Calculated properties

With HISS, we obtain for O vacancy near the amorphous La2O3/amorphous SiO2 interface (1.8 Å into the amorphous La2O3 from interface 1, total charge 0, reaction: the O vacancy + H2 → 2 H on its cations) (remark: one path at one site in one model; not checked against measurements) an initial-state energy on the reaction path, measured from the bare neutral site and isolated H2 of 0.26 eV.

With r²SCAN+rVV10, we obtain for the etch step (*O)3SiF + HF(g) → (*O)2SiF2 + *OH (HF breaking the Si-O back bond, with a neighbouring group of the surface as the proton's relay) on amorphous SiO2 with 4.1 OH per nm² (at a site where one Si atom starts bonded to F at 1.58, O at 1.60, O at 1.61, O at 1.63 Å, 1.45 nm² cell) (remark: one patch of a glass that a learned potential made; one site of one small amorphous model; the reference surface relaxed to a lower form; the surface is metastable, as it has a lower form) a Si-F separation at the saddle point (bond formed in the reaction) of 1.73 Å, a O-H distance at the transition state (a bond that the reaction forms, shorter of two) of 0.99 Å, a O-H distance at the transition state (a bond that the reaction forms, longer of two) of 1.31 Å, a r(F-H) at the TS, bond broken of 1.67 Å, a r(O-H) at the TS, bond broken of 1.16 Å and a r(Si-O) at the TS, bond broken of 1.82 Å.

With ωB97M-V//ωB97X-D3(BJ), we obtain for the O⁻ + VH⁺ ion-pair channel of gas-phase V(O)H under electron impact (remark: not checked against measurements; unsure, as CCSD(T) disagrees) a thermochemical threshold E_th(0 K) of 11.63 eV.

Calculations on a Ga atom (with a share of the trapped electrons; neighbours O at 1.86, 1.91 and 1.95 Å; nearest metal In at 2.60 Å; 2.54 Å from the defect) at an O vacancy holding one H (charge -1; as H on metal; the missing O was bonded to 2 In, 1 Ga and 1 Zn; nearest metals In at 2.0 Å, Zn at 2.0 Å, Ga at 2.5 Å, In at 2.6 Å and Zn at 3.1 Å) in amorphous In-Ga-Zn-O (In:Ga:Zn = 1:3:6) with DFT (r2SCAN) (remark: not checked against measurements; a learned potential made the glass; the structure isn't a minimum in HSE06; metals trap two of the electrons, and in HSE06 such forms are almost never as stable as charge +1; includes a lasting rearrangement of the glass; without the cell's charged background, about 0.2 eV higher per unit of positive charge; with the core hole its sign may differ) yield a ΔE_B(Ga 1s, initial state) with respect to the pristine-film Ga average of -0.03 eV and a defect-induced initial-state shift in the Ga 1s binding energy of the same atom of 0.38 eV.

With hybrid DFT (HSE06), we obtain for Ga on Sn's site in rutile SnO2 (P42/mnm) (charge 0, spin 1/2, about C2v symmetry, nucleus: Sn with 6 O at 2.05 to 2.09 Å, 3.72 Å from the atom with the most spin, mean of 2 alike) (remark: the isotropic part lacks core polarization) a Fermi contact term of the ¹¹⁹Sn hyperfine interaction of 15.7 MHz and a ¹¹⁹Sn dipolar hyperfine coupling T (A∥ = a_iso + 2T) of -0.43 MHz.

Calculations on Ru-substituting Al at the [001] symmetric tilt Σ5 (310) grain boundary in CsCl-type RuAl (one antisite per 0.84 nm² of boundary area) with RPBE (remark: not checked against measurements) yield a minimum segregation energy over all sites, relative to a substitutional site in bulk RuAl (negative if bound) of -1.11 eV.

With TASK on r²SCAN geometries, we obtain for the P42/mnm phase of SnO2 in which molybdenum substitutes for 3.12% of the tin atoms (8.6×10²⁰ dopants per cm³) (neutral dopants in a periodic supercell, undoped r2SCAN lattice parameters, without SOC) (remark: not checked against measurements) a theoretical mean energy of the lowest majority-spin impurity band in the gap (above the valence band edge) of 1.62 eV, a theoretical bottom of the lowest majority-spin impurity band in the gap (above the valence band edge) of 1.61 eV, a theoretical top of the lowest majority-spin impurity band in the gap (above the valence band edge) of 1.62 eV, a filling fraction of the lowest in-gap impurity band in the majority spin channel of 100 %, a share on Mo of the lowest majority-spin impurity band in the gap of 77 % and a share on Mo's neighbors of the lowest majority-spin impurity band in the gap of 8 %.

Calculations on the reaction N(CH3)2* + N2H4* → HN(CH3)2* + NH2NH* on Hf/N-terminated HfN(100) with optB88-vdW//rev-vdW-DF2 (remark: the same calculation in rev-vdW-DF2 missed its lab check; the program warned about an electronic state; a lower minimum lies just before the saddle; the top lies below the separated reactants or products) yield an activation energy relative to the separately adsorbed reactants of -0.29 eV.

With harmonic transition-state theory on RPBE//rev-vdW-DF2, we obtain for the bimolecular surface reaction of RuCl4 and SiH3 adsorbates to RuCl3 and SiH3Cl adsorbates on the (0001) face of ruthenium (remark: only an estimate, as no saddle converged; a reactant or product has no intact minimum; further bonds break past the saddle) a base-10 logarithm of the per-site forward rate constant in s⁻¹ at 200 °C and unit coverages of 1.4, a base-10 logarithm of the per-site forward rate constant in s⁻¹ at 300 °C and unit coverages of 3.4 and a base-10 logarithm of the per-site forward rate constant in s⁻¹ at 400 °C and unit coverages of 4.9.

With scalar-relativistic r²SCAN, we obtain for an isolated system of one neutral ruthenium atom and one neutral antimony atom (energetically lowest electronic state obtained) an energy of the second-lowest electron configuration found relative to the lowest at r = 1.8 Å of 0.25 eV and an energy of the second-lowest electron configuration found relative to the lowest at r = 2 Å of 0.20 eV.

Calculations on adsorbed H2O on Ir(111) with rev-vdW-DF2 yield a ZPE change on adsorption of 0.08 eV, a net atoms-in-molecules (AIM) charge of the adsorbate of 0.09 e, a work function shift on adsorption at 1 adsorbate per 1.03 nm² of -0.58 eV and a highest harmonic wavenumber of the adsorbate of 3607 1/cm.

Calculations on boron-assisted abstraction MoOF4* + B* → MoOF3* + BF* on Mo(110) precovered with 23.2 B per nm² (1.12 nm² of surface per periodic cell) with rev-vdW-DF2 (remark: this method missed its lab check on clean surfaces' barriers; the barrier may be too high, as the path starts above the reactants' lowest state; the barrier may be too low, as DFT didn't follow the whole path; DFT didn't follow the whole path) yield an activation energy relative to the separately adsorbed reactants of 0.70 eV.

Calculations on a top Al atom (originally bonded to 4 F and 2 O) carrying 1 NH3 on amorphous AlOF (in a rebuilt form of the surface, 1.39 nm² cell) with r²SCAN+rVV10 (remark: a state may be metastable; one site of one small amorphous model) yield a q_Bader(Al) of 2.61 e, a total Bader charge of the ligands of 0.04 e, an outward atomic displacement of Al of -0.01 Å, a shortest bond distance from the Al atom to the surface of 1.79 Å and a residual coordination number of the Al atom to the surface of 5.

Calculations on an isolated system of one neutral zinc atom and one neutral arsenic atom (lowest electronic state found, relative to the separated-atom limit) with scalar-relativistic LDA (remark: not checked against measurements) yield an energy relative to the separated atoms at R = 0.25 Å of 10073.9 eV, an energy relative to the separated atoms at R = 0.3 Å of 6646.6 eV, an energy relative to the separated atoms at R = 0.35 Å of 4389.7 eV, an energy relative to the separated atoms at R = 0.4 Å of 2996.6 eV, an energy relative to the separated atoms at R = 0.45 Å of 2132.2 eV and an energy relative to the separated atoms at R = 0.5 Å of 1557.7 eV.

Calculations on a free-standing 0.5 nm thick (010) film of NiSi (No. 62) (3 ML thick) with RPBE on rescaled r²SCAN geometries (remark: this method missed its lab check on elements' work functions) yield a workfunction ϕ of 4.50 eV.

Calculations on F⁻-mediated Si–Si scission of SiH(GeH3)(SiH3)-SiH3 (a cluster representing SiGe) in aqueous medium (with 3 extra explicit water molecules and 1 M etchant, via an associative route) with ωB97M-V/C-PCM//B3LYP-D4 (remark: this method missed its lab check; the change with temperature is unreliable) yield a log₁₀(k_TST/s⁻¹) per bond (80 °C, [etchant] = 1 M) of -4.3.

Calculations on the reaction Mo(NtBu)2(NMe2)2 → Mo(NtBu)2(NMe2)* + NMe2* (Mo(NtBu)2(NMe2)2 = bis(tert-butylimido)bis(dimethylamido)molybdenum) at a full inhibitor layer of bis(dimethylamino)dimethylsilane (bound by SiMe2(NMe2)2 → SiC4H12N* + C2H6N*; 1.3 per nm²) on pristine W(110) (A = 1.48 nm², P = 10 Pa) with transition-state theory on r²SCAN+rVV10 (remark: not checked against measurements; the inhibitors move aside, over an unknown barrier; with estimated vibrations) yield an activation energy for reaction out of the adsorbed state from the Arrhenius equation at 250 °C of 3.05 eV, a log₁₀ of the Arrhenius prefactor for the surface reaction starting from the adsorbed state, in s⁻¹, at 250 °C of 9.3, a log10 of the surface reaction rate constant relative to the adsorbed state, k in s⁻¹, T = 250 °C of -20.1 and a log10 of the reactive sticking probability at 250 °C of -33.4.

With scalar-relativistic r²SCAN, we obtain for an isolated system of one neutral ruthenium atom and one neutral tungsten atom (unrestricted formalism, lowest electronic state obtained) an expectation value of the S² operator with the atoms 0.8 Å apart of 2.58, an expectation value of the S² operator with the atoms 0.9 Å apart of 2.29, an expectation value of the S² operator with the atoms 1 Å apart of 2.20, an expectation value of the S² operator with the atoms 1.1 Å apart of 2.21, an expectation value of the S² operator with the atoms 1.2 Å apart of 2.01 and an expectation value of the S² operator with the atoms 1.3 Å apart of 2.01.

With r²SCAN-D4//PBE0-D3(BJ), we obtain for the gas-phase reaction Ni(MeCp)2 + H2 → Ni(MeCp)H + MeCpH (remark: not checked against measurements) a molar enthalpy of reaction, Δ_rH_m, at 298 K of 162.6 kJ mol⁻¹.

Calculations on an isolated system of one neutral titanium atom and one neutral silver atom (lowest-lying state found, central collision (b = 0), energy in the centre-of-mass frame) with scalar-relativistic r²SCAN (remark: not checked against measurements) yield a distance of closest approach at 1000 eV of 0.599 Å and a distance of closest approach at 3000 eV of 0.4125 Å.

Calculations on MoO2Cl2 adsorbed on a full inhibitor layer of trimethoxy(propyl)silane (bound by Si(nPr)(OMe)3 + H* → SiC5H13O2* + CH4O; 2.3 per nm²) on hydroxylated monoclinic ZrO2(-111), with 4.5 bridging OH per nm² (1.33 nm² cell, gas at 10 Pa) with transition-state theory on rev-vdW-DF2//r²SCAN+rVV10 (remark: not checked against measurements; with estimated vibrations) yield a log10 of the equilibrium fractional coverage of the molecular (non-dissociated) precursor state at 400 °C, ignoring its reactions of -11.9.

Calculations on an isolated system of one neutral germanium atom and one neutral yttrium atom (lowest-lying state found, central collision (b = 0), energy in the centre-of-mass frame) with scalar-relativistic PBE0 (remark: not checked against measurements) yield a distance of closest approach at 1000 eV of 0.614 Å and a distance of closest approach at 3000 eV of 0.4325 Å.

With DFT (r2SCAN), we obtain for an In atom (bonded to 5 O and 1 H; to 5 O without the defect; 1.96 Å from the defect) at interstitial H (charge -1; as H on metal; nearest metals In at 1.8 Å, In at 2.0 Å, Ga at 2.7 Å, Zn at 2.7 Å and Zn at 3.0 Å) in InGaZnO4 in the amorphous state (remark: such values missed their lab check, which had only other elements; a learned potential made the glass; usually not the lowest form at this charge; includes a lasting rearrangement of the glass) a ¹¹⁵In quadrupolar coupling constant C_Q of 147 MHz and an EFG tensor asymmetry of 0.64.

With DFT-PBEsol, we obtain for Hf0.5Zr0.5O2 (polar orthorhombic Pca2₁) doped with Y on 6.25% of the cation sublattice and charge-balanced by vacancies on 1.56% of O sites (stress-free, Hf15Zr15Y2O63 SQS supercell, one configuration) a lattice parameter a of 5.253 Å, a b-axis length of 5.050 Å and a lattice constant c of 5.084 Å.

Calculations on an O atom (bonded to 1 In and 2 Zn; to 1 In and 3 Zn without the defect; 3.40 Å from the defect) at interstitial H (charge -1; as a hydroxyl; nearest metals Zn at 2.5 Å, Zn at 2.6 Å, In at 2.7 Å, In at 2.9 Å and Zn at 2.9 Å) in amorphous In-Ga-Zn-O (In:Ga:Zn = 2:1:3) with LAK on r²SCAN geometries (remark: such values missed their lab check; a learned potential made the glass; it may ionize in a larger cell; metals trap two of the electrons, and in HSE06 such forms are almost never as stable as charge +1) yield a ¹⁷O quadrupole coupling C_Q (eQV_zz/h) of 3.13 MHz.

With PBEsol on r²SCAN geometries, we obtain for the mean line of the regular Ti atoms inside the electrode in a stack of orthorhombic Hf0.5Zr0.5O2 sandwiched between two TiN(111) electrodes (remark: one small model of the interface) a σ(ΔE_B) over atoms for Ti 2p (initial state) of 0.06 eV.

With hybrid DFT (HSE06), we obtain for Zn on Li's site in ferroelectric LiTaO3 (R3c) (remark: a further charge may be stable; this method missed its lab check) a most positive stable charge of 1 e and a minimum stable charge state of 0.00 e.

With r²SCAN molecular dynamics, we obtain for one impact of a neutral 14 eV Ar atom on graphite(0001) slab (incident angle 45° (0° = normal), undeflected path 1.42 Å from one C and 0.43 Å from a second, both in the topmost layer, sample at 0 K) (remark: not checked against measurements; one trajectory, not a mean) a kinetic energy of the scattered Ar of 6.04 eV, a ratio of outgoing to incoming kinetic energy for scattered argon of 43.1 %, an exit angle of the scattered Ar from the surface normal of 59 ° and a change in flight direction of the Ar projectile on reflection of 76 °.

With DFT (r2SCAN), we obtain for an interstitial O2 molecule in amorphous In-Ga oxide (In:Ga = 1:2) (charge 0, as a triplet O2 molecule, with O bonded to Ga at 2.26 Å, and O bonded to no metal) (remark: a learned potential made the glass) a distance between the two bonded oxygen atoms of 1.215 Å, an ω_max of the defect (harmonic, host fixed) of 1485 1/cm and an avg. Bader charge per atom of that O of -0.09 e.

With ωB97X-D3(BJ), we obtain for gaseous MnBr(CO)⁻ (quartet, anion of: bromo(carbonyl)manganese) (remark: the ion may have a lower form) a Mn Hirshfeld charge of 0.02 e, a Br Hirshfeld charge of -0.46 e, a Hirshfeld fragment charge of CO of -0.57 e, a net Hirshfeld spin population at the Mn site of 3.67, a net Hirshfeld spin population at the Br site of 0.07 and a Hirshfeld N_α − N_β for the carbonyl ligand of -0.74.

With hybrid DFT (HSE06), we obtain for monoclinic ZrO2 of space group P21/c doped with Gd (12.5% of cation sites) and Si (6.25% of cation sites), compensated by vacancies on 3.12% of O sites (stress-free, Zr26Gd4Si2O62 SQS supercell, one configuration) (remark: not checked against measurements; 4f levels left out) a theoretical band-gap energy (counting any defect levels) of 5.3 eV.

With r²SCAN-D4//ωB97M-V, we obtain for the gas-phase reaction Co(acac)3 + H2O → Co(OH)(acac)2 + Hacac (acac: acetylacetonato) (remark: not checked against measurements; the saddle lies below the separated products; the products need a change of spin; the barrier from the reactants' complex may be much higher) an apparent enthalpy barrier of the single step at 298 K, relative to infinitely separated reactants of 109.1 kJ mol⁻¹.